First-principles data

With r²SCAN, we obtain for the (100) surface of LaCrAsO in P4/nmm (ending in LaCrAsO over LaCrAsO) an E_vac − EF of 3.45 eV.
Calculations on N vacancy in Ca2NF in Fd-3m with HSE yield a (+3/+2) thermodynamic transition level above the valence band edge of 0.10 eV and a (+3/+2) thermodynamic transition level below the conduction band edge of 2.89 eV.